{"formula": "EuBeSiO4", "sg": "I-4, #82", "xc": "r2SCAN+rVV10", "mean atomic volume [Å^3/atom]": 12}
{"formula": "PbHf(BO3)2", "sg": "P2_1, #4", "xc": "r2SCAN", "mean atomic volume [Å^3/atom]": 12}
{"formula": "YPtZn2", "sg": "Cmcm, #63", "xc": "r2SCAN", "mass per unit volume [g/cm³]": 9.39, "energy relative to the most stable decomposition products [meV atom⁻¹]": 27, "E_coh per atom [eV per atom]": 3.97, "DOS at E_F [per eV per atom]": 0.47}
{"formula": "LuAP", "sg": "P6_3/mmc, #194", "xc": "r2SCAN", "mass per unit volume [g/cm³]": 7.35, "energy relative to the most stable decomposition products [meV atom⁻¹]": 83, "E_coh per atom [eV per atom]": 6.82, "experiment": "LuAlO3 (perovskite, Pnma): density = 8.34 g/cm³ (single crystal)"}